Simulation summary

SnMgTiTe$_{4}$, Al$_{\mathrm{Sn}}$ defect in a sheet, substitution level 1/4 | GGA-PBE (remark: doubtful) | work function Φ: 4.81 eV
trigonal CrNiTe$_{2}$ (11-20) surface (P-3m1), 4.0 Å slab | r²SCAN (remark: doubtful) | work function Φ: 4.86 eV
monoclinic BaPSe$_{3}$ (010) surface (P2$_{1}$/c), 16.3 Å slab | HSE | work function Φ: 4.49 eV
orthorhombic NiIrSi$_{2}$ (100) surface (Pmn2$_{1}$), 5.2 Å slab | r²SCAN | work function Φ: 4.89 eV
Ti2Zn, (001) film, about 11 Å thick, with Zr for the outermost Ti | DFT-LDA | work function Φ: 4.43 eV
monoclinic Zr$_{2}$NbMoC$_{4}$ (010) surface (C2/m), 8.0 Å slab | r²SCAN | work function Φ: 3.41 eV
ScHfCu2 (P4/mmm), (110) surface, 9.0 Å film | GGA-PBE | work function Φ: 3.72 eV
tetragonal YInN$_{2}$ (110) surface (P4/mmm), 4.8 Å slab | GGA-PBE | work function Φ: 3.61 eV